Computed values

orthorhombic Ca-Ag-Al compound Ca$_{3}$Ag$_{3}$Al$_{8}$ (Immm, No. 71); r2SCAN; bandwidth of hyperbolic dispersion: 0.00 eV; average interband ε₂ between 800 and 2500 nm: 32
YPt3Zn2 (P6/mmm); r2SCAN; bandwidth of hyperbolic dispersion: 0.00 eV; average interband ε₂ between 800 and 2500 nm: 35
tetragonal lanthanum palladium gold germanide La$_{2}$Pd$_{4}$Au$_{2}$Ge (I4/mmm, No. 139); r2SCAN; bandwidth of hyperbolic dispersion: 0.00 eV; average interband ε₂ between 800 and 2500 nm: 34
hexagonal Ag-Zn-Al compound AgZn$_{3}$Al$_{3}$ (P6$_{3}$/m, No. 176); r2SCAN; bandwidth of hyperbolic dispersion: 0.00 eV; average interband ε₂ between 800 and 2500 nm: 96